Computed values

[mBEEF] Mo2RuAl5 in P4/mmm, neutral Ru vacancy, 32-atom cell, from the pure elements (remark: doubtful: it includes the strain energy of another functional's geometry): formation energy = 0.66 eV
[MACE-MPA-0 (machine-learned potential)] KThCuS3 in Cmcm, No. 63, neutral V_{Cu} defect, 36-site supercell, all Δμ = 0 relative to the elemental phases: formation energy = 0.51 eV
[DFT (PBEsol)] PtAu in P4/nmm, No. 129, neutral Au_{Pt} defect, Au-rich limit, 36-atom supercell: formation energy = 0.11 eV
[r2SCAN-L] ordered Zr0.5Ti0.5WSi4 in C222, No. 21, neutral Zr_{W} defect, 24-site supercell, all Δμ = 0 relative to the elemental phases (remark: doubtful: it includes the strain energy of another functional's geometry): formation energy = -0.69 eV
[HSE06 hybrid DFT] Fe3Pt4PdNi4 in Pm, neutral Fe vacancy (next to 5 Ni and 7 Pt), 24-atom cell, from the pure elements (remark: doubtful: it includes the strain energy of another functional's geometry): formation energy = 1.80 eV
[MACE-MPA-0 (machine-learned potential)] SnGeBi2Te5 in R3m, No. 160, neutral V_{Bi} defect (site 2 of 2), 36-site supercell, all Δμ = 0 relative to the elemental phases (remark: doubtful: it includes the strain energy of another functional's geometry): formation energy = 0.91 eV
[vdW-DF-C09] Ta2CN in P-6m2, No. 187, neutral N_{i} defect, 32-site supercell, all Δμ = 0 relative to the elemental phases (remark: doubtful: it includes the strain energy of another functional's geometry): formation energy = -1.16 eV
[HSE06 hybrid DFT] Li2MgI4 in Cmmm, No. 65, neutral V_{I} defect (5-fold site), 42-site supercell, all Δμ = 0 relative to the elemental phases (remark: doubtful: it includes the strain energy of another functional's geometry): formation energy = 3.51 eV
[MACE-MPA-0 (machine-learned potential)] Ba2AgGa4Ge3 in P-4m2, No. 115, neutral Ga_{Ge} defect (5-fold site), 30-site supercell, all Δμ = 0 relative to the elemental phases: formation energy = -0.18 eV
[MACE-MPA-0 (machine-learned potential)] FeNiB in Pmma, No. 51, neutral V_{Fe} defect (11-fold site), 36-site supercell, all Δμ = 0 relative to the elemental phases: formation energy = 1.38 eV
[DFT-LDA] Y6PtIn2 in P-62m, No. 189, neutral V_{In} defect, 27-site supercell, all Δμ = 0 relative to the elemental phases (remark: doubtful: it includes the strain energy of another functional's geometry): formation energy = 2.84 eV
[r2SCAN meta-GGA] ZrVRh6 in P4/mmm, No. 123, neutral v_{Zr} defect, 32-site supercell, all Δμ = 0 relative to the elemental phases: formation energy = 5.36 eV